O diffusion along the Σ7 (0001) twist grain boundary in hcp Ru by GGA-PBEsol (remark: the same calculation in r2SCAN missed its lab check) -> O interstitial migration barrier along [3-1-20] 1.39 eV, O interstitial migration barrier along [-15-40] 1.39 eV